| crystal | symmetry | theory | intensity reflection coefficient at 450 nm [%] | intensity reflection coefficient at 550 nm [%] | intensity reflection coefficient at 633 nm [%] | intensity reflection coefficient at 650 nm [%] |
|---|---|---|---|---|---|---|
| tetragonal Cu2NiMg | #139 | r2SCAN meta-GGA | 59 | 63 | 60 | 60 |
| La2Bi2OS4F | P-4m2 | r2SCAN meta-GGA | 29 | 26 | 19 | 17 |